Simulation summary

Calculations on the gas-phase protolysis Ga(CH3)3 + HBr → Ga(CH3)2Br + CH4 with ωB97M-V//ωB97X-D3(BJ) yield a reaction enthalpy ΔH_r (298 K) of -160.0 kJ mol⁻¹, a reaction Gibbs free energy (T = 100 °C, p = 1 bar) of -157.3 kJ mol⁻¹, a reaction Gibbs free energy (T = 200 °C, p = 1 bar) of -156.6 kJ mol⁻¹, a reaction Gibbs free energy (T = 300 °C, p = 1 bar) of -155.8 kJ mol⁻¹ and a reaction Gibbs free energy (T = 400 °C, p = 1 bar) of -154.8 kJ mol⁻¹.

Calculations on one impact of a neutral 25 eV F atom on monolayer hexagonal BN (h-BN), freestanding (normal incidence, aim point 0.1 Å from the highest-lying B, line–atom distances 0.10 Å (B, at top) and 1.38 Å (N, at top), 0 K, depth = distance below the highest host atom, negative when above) with r2SCAN molecular dynamics (remark: one trajectory, not a mean) yield a projectile–nearest-atom separation at 49.4 fs of 2.40 Å, a projectile–nearest-atom separation at 73 fs of 2.76 Å and a projectile–nearest-atom separation at 96.9 fs of 3.19 Å.

Calculations on an O atom (neighbours Ga at 1.90 Å (which has 4 O), Ga at 2.02 Å (5 O), In at 2.03 Å (4 O), Zn at 2.36 Å (5 O)) in InGaZnO4 quenched into the amorphous state at 3 K ps⁻¹ (pristine, quenched model 5, 1 eV broadening, energies calibrated against the measured ZnO peak) with r2SCAN with half a core hole (remark: such values missed their lab check; a learned potential made the glass) yield an O K-edge absorption onset at a cross section of 0.25 Mb of 531.44 eV, an E_centroid (O K-edge XAS, 528–548 eV) of 538.94 eV, an O K-edge NEXAFS peak position (1st of 2) of 535.6 eV and an O K-edge XAS peak position (peak 2 of 2) of 542.6 eV.

With ωB97M-V/SMD//B3LYP-D4, we obtain for Si–O bond scission in aqueous SiF3-OSi(OSiH3)3, a molecular model of SiO2, by H2O with the aid of H3PO4 (3 additional explicit H₂O, etchant at 1 mol L⁻¹, associative reaction path) (remark: this method missed its lab check; the change with temperature is unreliable) a Gibbs energy of activation at 80 °C taken as the largest increase from the reactants or any preceding minimum of 43.4 kJ mol⁻¹, a log10 k (Eyring, per bond, k in s⁻¹, 80 °C, 1 M etchant) of 6.4, a Gibbs energy of activation at 160 °C taken as the largest increase from the reactants or any preceding minimum of 61.1 kJ mol⁻¹ and a log10 k (Eyring, per bond, k in s⁻¹, 160 °C, 1 M etchant) of 5.6.

Calculations on a short-circuited Ru(0001)/Hf0.5Zr0.5O2(111)/Ru(0001) capacitor with a polar Pca2_1 film (6 cation planes thick, ordered alloy, hcp Ru strained to fit the film, abrupt single-domain model, polarization counted from cubic fluorite, with Mg in place of all the outermost cations and 1 O removed for each outermost cation at its top interface) with r2SCAN+rVV10 (remark: not checked against measurements; such voltages were far off in lab checks, mostly with the wrong sign) yield a built-in voltage V_bi (top minus bottom electron barrier, D = 0) of 0.78 V.

Calculations on 2H-phase MoTe2 (P63/mmc) with 1% As-for-Te substitution (dopant concentration 2.6×10²⁰ cm⁻³) (layered crystal in bulk form, neutral dopant superlattice, r2SCAN+rVV10 cell parameters of the undoped host, SOC excluded) with r2SCAN on r2SCAN+rVV10 geometries (remark: the same calculation in HSE06 missed its lab check) yield a calculated ΔE_g on doping (host-like band edges) of -0.046 eV.

Calculations on a Pca2_1 ZrO2 (001) slab in vacuum (6 cation layers) (polar axis [001], 1 H2O added to each side of the 27 Å² surface cell, positive and negative refer to the as-cut polarization) with r2SCAN on r2SCAN+rVV10 geometries (remark: not checked against measurements; the film left that phase as it relaxed, and what it became depends on the search; sensitive to the arrangement of H) yield a ΔE_vac (P+ surface minus P− surface) of -0.42 eV.

With r2SCAN on r2SCAN+rVV10 geometries, we obtain for the reaction Si-O + HBr → Si-Br + H-O of one molecule with one Si-O bond in borophosphosilicate glass (Si28B6P4O75, B:P:Si = 3:2:14) (for one representative 1.63 Å Si–O bond, attacked Si coordinated by 4 O, leaving O by 2 Si, Si–O–Si angle 141°) (remark: the same calculation in r2SCAN+rVV10 missed its lab check on reaction energies; the glass is a bond-switching model) a reaction energy relative to the gas-phase molecule and the pristine glass (negative = exothermic) of 1.20 eV.

With r2SCAN with half a core hole, we obtain for an O atom (of a hydroxyl; neighbours Ga at 1.88 Å (which has 4 O), Zn at 2.02 Å (4 O); H at 0.980 Å; 0.98 Å from the defect) at interstitial H (charge +1; as a hydroxyl; nearest metals Ga at 2.4 Å, Zn at 2.4 Å, Ga at 2.6 Å, Ga at 3.1 Å and Ga at 3.3 Å) in amorphous GaZnO_x (Ga/Zn = 2/1) (broadening of 1 eV, energy axis shifted so the ZnO peak matches experiment) (remark: not checked against measurements; a learned potential made the glass) a peak absorption cross section at the oxygen K edge (1st peak out of 2) of 0.73 Mb and an O K-edge absorption cross section at the 2nd of 2 peaks of 1.43 Mb.

Calculations on aqueous hydrolytic cleavage of the Si–Si bond of SiH3–SiH3 by water, a molecular cluster model of silicon (etchant at 1 mol/L, no additional explicit waters, direct adduct-free path) with ωB97M-V/SMD//B3LYP-D4 (remark: this method missed its lab check) yield an in vacuo electronic energy contribution to the free energy of activation at 25 °C of 177.9 kJ mol⁻¹, an implicit solvation contribution to the free energy barrier at 25 °C of -28.7 kJ mol⁻¹, a zero-point correction to the Gibbs free energy barrier at 25 °C of 3.0 kJ mol⁻¹, a ΔH‡_thermal (25 °C, excl. ZPE) of -2.3 kJ mol⁻¹ and a −TΔ‡S (25 °C) of 24.1 kJ mol⁻¹.

With LDA, we obtain for perovskite SrZrO3 with 2 N for O and 1 O vacancy in 8 formula units (lowest arrangement found, stress-free, space group P1, pseudocubic axes a ≤ b ≤ c) (remark: not checked against measurements) a lattice constant a of 4.051 Å, a length of lattice vector b of 4.063 Å, a lattice constant c of 4.081 Å, a volume per f.u. of 67.17 Å3, a mean bridging-anion bond angle between neighbouring octahedra of 155.2 deg and a maximum deviation of the cell angles from 90° of 0.4 deg.

With harmonic transition-state theory on r2SCAN+rVV10//rev-vdW-DF2, we obtain for the dissociation of adsorbed Ni(CH2CHCH2)2 into adsorbed Ni(CH2CHCH2)(CH2CHCH) and H on Al/Ni-terminated NiAl(110) at a preadsorbed Ni coverage of 22.4 nm⁻² (in-plane cell area 0.94 nm²) (remark: the same calculation in rev-vdW-DF2 missed its lab check on clean surfaces' barriers; the surface itself rearranges; may include the slab's own magnetism; the layer rearranges into a higher form than its reference, and a lower one may exist; an adsorbed state may be short-lived; may be too fast, as any rise to the separated fragments isn't counted) a log10 of the rate constant of the forward reaction in s⁻¹ at 200 °C of 2.4, a log10 of the rate constant of the forward reaction in s⁻¹ at 300 °C of 4.1 and a log10 of the rate constant of the forward reaction in s⁻¹ at 400 °C of 5.2.

Calculations on an O atom (neighbours Ga at 1.84 Å (which has 3 O), Ga at 1.85 Å (4 O), In at 2.21 Å (6 O); 2.74 Å from the defect) at an O vacancy (charge +1; the missing O was bonded to 1 In and 2 Ga; nearest metals Ga at 1.6 Å, In at 1.8 Å, Ga at 2.6 Å, Ga at 3.3 Å and In at 3.4 Å) in amorphous InGaO_x (In/Ga = 1/2) with HSE06 on r2SCAN geometries (remark: a learned potential made the glass; this form is never the stable one in HSE06) yield a l = 0 component of the spin population in the atom's PAW augmentation sphere of 0.004 electrons and a p-electron spin moment of the atom within its PAW sphere of 0.055 electrons.

Calculations on BP (space group F-43m) doped with Sn to 1.3×10²¹ cm⁻³ (3.12% substitution of B) (neutral dopants in a periodic supercell, undoped r2SCAN lattice parameters, without SOC) with HSE06 on r2SCAN geometries (remark: not checked against measurements) yield an Ω_cell × rms electron–dopant matrix element M_kk′ for k and k′ 0.69 Å⁻¹ apart at 0.04 eV from the band edge of 4 eV Å³.

With ωB97M-V//ωB97X-D3(BJ), we obtain for the gas-phase dissociative ionization e⁻ + YH(tBu)2 → YH(tBu)⁺ + tBu + 2 e⁻ (remark: not checked against measurements) a thermochemical threshold at 0 K of 7.89 eV.

Calculations on Si3H8(ads) → SiH3SiHSiH3(ads) + H(ads) on TaSi2(10-12) (Si termination, Si precoverage 11.8 nm⁻²) (in-plane cell area 1.53 nm²) with RPBE//rev-vdW-DF2 (remark: the reactant is unbound in this method, so this means little) yield an E_a from the adsorbed reactant of 0.56 eV.

With ωB97X-D3(BJ), we obtain for the gas-phase reaction Ru(cymene) + Si(OH)4 → RuH(OSi(OH)3)(cymene) (second reactant: a molecular model of a silanol, in a model with no Si-H; surface modeled: silica; cymene: p-cymene) (remark: the new group bends back onto the metal, which a surface may not allow) a Mayer bond order between the newly bonded Ru and O atoms in the product of 0.48.

With PBEsol ΔSCF on r2SCAN+rVV10 geometries, we obtain for a C atom (in CH3O; bonded to 3 H and O) of reacted SiMe3(OMe) (split into C3H9Si (on N) and CH3O (on Ta)) on bare cubic TaN(100), distorted (coverage 0.65 per nm²) (remark: its lab check passed, but had no case like this; the thin slab distorts; the surface is metastable, as it has a lower form; the slab is probably too thin, so it may be 0.4 eV off; other products may be lower) a BE(C 1s) relative to the Fermi edge with single-line experimental calibration of 286.55 eV.

With RPBE on r2SCAN+rVV10 geometries, we obtain for a wurtzite-phase AlN(0001) layer between two platinum (111) contacts held at the same potential (8 cation planes thick, fcc Pt strained to fit the film, abrupt single-domain model, with 1/3 N added for each outermost cation at its top interface, polarized toward the top interface) (remark: not checked against measurements; an electrode reconstructed) an out-of-plane electric field E_z inside the film (negative if antiparallel to P) of -2.5 MV/cm.

With HISS, we obtain for a V_As–2F complex near the Al2O3/As-terminated GaAs(001) interface (depth 0.7 Å in the GaAs, upper As-terminated (001) face against Al2O3, interface 1) (remark: one site in one model; includes a wider rearrangement of the stack; the defect moves or rebonds away from this site; not checked against measurements) a −ΔE for the capture of 2 free F atoms, with q = -1 before and after capture of 11.63 eV, an E_b(2 F), free-atom reference, positive if bound, E_F = E_VBM + E_g/2 of GaAs of 12.27 eV and an E_b(2 F), free-atom reference, positive if bound, E_F at E_C(GaAs) of 11.63 eV.

With HSE06 (partly with r2SCAN force constants) + T-matrix and Boltzmann transport, we obtain for the Si_i defect in α-Ga2O3 (space group R-3c, #167) (q = +4, w/o free-carrier scattering, directional avg.) (remark: the same calculation in r2SCAN missed its lab check on dopants that give free carriers; the defect's scattering is probably a little low) a k_L (300 K, defect conc. 1e17 cm⁻³) of 14.7 W m-1 K-1, a κ_lat(300 K) at a defect concentration of 1×10¹⁸ cm⁻³ of 14.6 W m-1 K-1, a phononic thermal conductivity at 300 K with 1 × 10¹⁹ defects per cubic centimetre of 14.0 W m-1 K-1, a phonon thermal conductivity at 300 K and a defect density of 1 × 10²⁰ cm⁻³ of 10.7 W m-1 K-1 and a κ_lat(300 K) at a defect concentration of 1×10²¹ cm⁻³ of 5.45 W m-1 K-1.

With LAK on r2SCAN geometries, we obtain for a Ga atom (bonded to 5 O; 3.38 Å from the defect) at interstitial H (charge -1; as H on metal; nearest metals Ga at 1.5 Å, In at 2.3 Å, Ga at 3.2 Å, In at 3.3 Å and Ga at 3.3 Å) in amorphous InGaO_x (In/Ga = 1/1) (remark: such values missed their lab check; a learned potential made the glass; usually not the lowest form at this charge; the sign means little, as η is near 1) a C_Q(⁷¹Ga) of -15.0 MHz.

With r2SCAN on r2SCAN+rVV10 geometries, we obtain for a surface Ge atom (bonded to H, Si and Ge, and to C of the adsorbate; 1.4 Å below the adsorbate-free surface's top heavy atom) beside reacted hexafluoroacetylacetone (enol) (inserted into a surface Ge-Si bond) on Si0.5Ge0.5(100) with every Si–Ge dimer saturated by OH (on Si) and H (on Ge), adjacent dimers in a row oppositely oriented (adsorption density 0.82 nm⁻²) (remark: one random arrangement of the alloy; other products may be lower) a ground-state Bader charge of Ge of 0.48 e and a final-state Bader charge of Ge, including the core-hole charge of 0.18 e.

Calculations on (111) cleavage with Mn replacing Cu atoms at the fracture plane in Cu (space group Fm-3m, #225) (Mn coverage of the plane 18.09 atoms nm⁻² or 1 per primitive 1×1 cell, no net cell charge, cleavage through a 2.06 Å interlayer gap) with r2SCAN+rVV10 on r2SCAN geometries (remark: the same calculation in r2SCAN missed its lab check) yield a change in relaxed work of separation per Mn atom (bulk-to-surface segregation energy, negative if embrittling) of 0.09 eV and a relative change in relaxed cleavage energy compared with the pristine crystal of 7.0 %.

Calculations on interstitial N next to interstitial N in wurtzite GaN (space group P63mc) (charge +1, C1 symmetry, local vibrational mode: the 3rd highest of 7, shared by the defect's N and N) with PBEsol at r2SCAN's lattice yield an ω_harm of 1095 cm^-1.

With r2SCAN, we obtain for an O atom (neighbours In at 2.10 Å (which has 5 O), In at 2.18 Å (5 O), In at 2.35 Å (5 O), In at 2.38 Å (5 O); 2.6 Å from the defect) at an O vacancy holding two H (charge 0; as two H on metals; the missing O was bonded to 4 In; nearest metals In at 2.2 Å, In at 2.2 Å, In at 2.2 Å, In at 2.4 Å and In at 3.7 Å) in amorphous In-Ga oxide (In:Ga = 3:1) (remark: not checked against measurements; a learned potential made the glass; with the core hole its sign may differ) an initial-state chemical shift of the O 1s binding energy from its mean in the defect-free film of 0.13 eV and an initial-state O 1s core-level binding energy shift relative to the same atom in the defect-free structure of -0.30 eV.

With PBEsol ΔSCF on r2SCAN+rVV10 geometries, we obtain for a surface C atom (bonded to 3 C, and to O of the adsorbate; 0.1 Å above the adsorbate-free surface's top heavy atom) beside intact adsorbed MoO2Cl2 on clean diamond(100) in the symmetric-dimer (2×1) structure (adsorption density 0.99 nm⁻²) (remark: its lab check passed, but had no case like this; partly dissociated, with a bond stretched by over 18%) a C 1s core-level binding energy (CLBE, from the surface's pre-adsorption vacuum level, aligned to one measured peak) of 292.18 eV and a ΔBE(C 1s) vs. the substrate peak of 1.11 eV.

Calculations on the reaction CH2CCHCCH2* → CH2CCHCCH* + H* on Ni/Si-terminated NiSi(010) (axes b < a < c) with r2SCAN+rVV10//rev-vdW-DF2 (remark: not checked against measurements) yield a Δ_rE for separately adsorbed species of 0.04 eV.

With r2SCAN with a full core hole, we obtain for an O atom (neighbours Ga at 1.93 Å (which has 4 O), In at 2.10 Å (6 O), In at 2.17 Å (6 O), In at 2.34 Å (7 O)) in amorphous InGaO_x (In/Ga = 2/1) (pristine, quenched model 4, 1 eV broadening, energies calibrated against the measured ZnO peak) (remark: such values missed their lab check; a learned potential made the glass) an O K-edge absorption onset at a cross section of 0.25 Mb of 532.35 eV, an E_centroid (O K-edge XAS, 528–548 eV) of 538.56 eV, an O K-edge NEXAFS peak position (1st of 2) of 534.0 eV and an O K-edge XAS peak position (peak 2 of 2) of 538.1 eV.

With DD-r2SCAN, we obtain for the H_i-In_Zn complex in wurtzite ZnO (total magnetic moment 1 μB for q = +1 and 0 μB for q = 0, metastable configuration at q = +1) (remark: one charge is never the lowest (negative U); the pair isn't bound at some charges; such values missed their lab check) a FWHM at 0 K of the luminescence from hole capture by a centre of charge 0 of 0.41 eV.

With r2SCAN ΔSCF on HSE06 geometries, we obtain for a Si atom (bonded to 3 Si at 2.36 to 2.49 Å; 2.1 Å from the defect's centre; 8.6 Å into the Si from the interface) at a Si vacancy (charge 0; 7.6 Å into the Si from the interface) in a stack of SiO2 on Si(001) under 1.5% biaxial tension (remark: atoms' shifts narrowly missed their lab check; one small model of the interface; the frozen core made Si's shifts 12% too large in test molecules) a Si 2p CLS vs. the same atom with the defect absent of -0.06 eV.

Calculations on the V_O-F_O complex in α-quartz GeO2 (space group P3_121, #152) (charge 0, spin 1/2, about C1 symmetry, nucleus: O with 2 Ge at 1.73 to 1.79 Å, 1.79 Å from the atom with the most spin) with HSE06 (remark: this charge is never the stable one) yield a ¹⁷O hyperfine coupling (A_xx + A_yy + A_zz)/3 of -60.2 MHz, an axial component of the ¹⁷O hyperfine tensor, (A∥ − A_iso)/2 of -8.73 MHz, a ¹⁷O quadrupole coupling constant of -7.77 MHz, an EFG asymmetry parameter η of 0.46, a Voronoi atomic spin population ρ of 0.055 electrons and a local s-channel spin population (PAW-sphere projection) of 0.007 electrons.